DFT results

At the GGA-PBEsol level, Zr4BNS2 (space group No. 164) (remark: doubtful: the result may have an error that comes from the set-up or the analysis) shows a d_avg (Zr site to first-shell neighbours) of 2.438 Å.
According to GGA-PBEsol, ordered Hf0.25Zr0.75O2 (space group No. 8) has a d_avg (Zr site to first-shell neighbours) of 2.067 Å.
At the GGA-PBEsol level, Zr2SiGe3N8 (space group Cm) shows a d_avg (Zr site to first-shell neighbours) of 2.107 Å.
According to r²SCAN, Pb3Zr2SnO9 (space group Pm) has a d_avg (Zr site to first-shell neighbours) of 2.093 Å.
According to GGA-PBEsol, ordered ZrNiGe0.25Si0.75 (space group No. 6) has a d_avg (Zr site to first-shell neighbours) of 2.880 Å.